First-principles data

formula; symmetry; method; result
tetragonal Cd2Ge7O16; #117; r2SCAN; theoretical minimum direct energy gap 3.19 eV
monoclinic NiLa4S7; #12; HSE06; theoretical minimum direct energy gap 1.53 eV
monoclinic K2FeCO7P; #11; HSE06; theoretical minimum direct energy gap 3.51 eV
triclinic Al2Os3Si3; #2; HSE06; "theoretical minimum direct energy gap 1.13 eV; theoretical Eg (with SOC) 1.10 eV; theoretical direct gap Eg,dir with spin-orbit coupling included 1.10 eV"